First-principles data

| Compound | Method | Remark | Result |
|---|---|---|---|
| tetragonal AlInP2 (100) [zincblende (110)] deposited on tetragonal InGaP2 (100) [zincblende (110)] | r²SCAN+rVV10 | - | work of separation 2.09 J/m²; shortest distance across 2.36 Å; interface dipole -0.116 eV |
| rhombohedral RbSmO2 (10-14) deposited on M'-type GdTaO4 (010) | r²SCAN+rVV10 | - | work of separation 0.929 J/m²; shortest distance across 2.30 Å; interface dipole -2.93 eV |
| α-Al (110) deposited on cubic K2PtCl6 (110) | r²SCAN+rVV10 | this method failed a lab check: work of separation | work of separation 1.04 J/m² |
| tetragonal SnO2 (100) deposited on hexagonal MoTe2 (0001) | r²SCAN+rVV10 | - | work of separation 0.378 J/m²; shortest distance across 3.18 Å; interface dipole 0.950 eV |
| cubic CaF2 (110) deposited on cubic CuBr (110) | r²SCAN+rVV10 | - | work of separation 0.362 J/m²; shortest distance across 2.08 Å; interface dipole -1.75 eV |
| Fm-3m BaF2(110) on R-3m AgScO2(01-12) | r²SCAN+rVV10 | - | work of separation 0.615 J/m²; shortest distance across 2.16 Å; interface dipole -1.90 eV |
| hexagonal C (0001) deposited on fcc Cu (111) | r²SCAN+rVV10 | - | work of separation 0.455 J/m²; shortest distance across 2.89 Å; contact potential -0.402 eV |
| tetragonal ZnSnP2 (110) deposited on orthorhombic Sr2Nb2O7 (010) | r²SCAN+rVV10 | - | work of separation 0.850 J/m²; shortest distance across 2.20 Å; interface dipole 1.46 eV |
| Fd-3m Ca2Nb2O7(110) on Fm-3m PbSe(110) | r²SCAN+rVV10 | - | work of separation 0.416 J/m²; shortest distance across 2.52 Å |
| cubic RbF (100) deposited on orthorhombic BaZnOS (010) | r²SCAN+rVV10 | - | work of separation 0.449 J/m²; shortest distance across 2.65 Å; interface dipole -2.29 eV |
| face-centered cubic Pd (110) deposited on orthorhombic Mo2C (101) | r²SCAN+rVV10 | - | work of separation 4.53 J/m²; shortest distance across 2.16 Å; contact potential 0.843 eV |
| cubic Ir (111) deposited on orthorhombic Pd3B (010) | r²SCAN+rVV10 | - | work of separation 3.31 J/m²; shortest distance across 2.60 Å; contact potential 1.19 eV |